DFT results

r2SCAN+D3(BJ)-ATM gives RbLiMgO2 in #12 a mean electronic dielectric constant ε_∞ of 2.906 and a direction-averaged n(0) of 1.705.

PBEsol+DMFT gives In2TeMoO8 in #65 a largest long-lived d-shell local moment in the paramagnetic state of 0.522 Bohr magnetons, a largest instantaneous d-electron local moment of 1.612 Bohr magnetons and a quasiparticle mass enhancement factor m*/m_b of 1.483.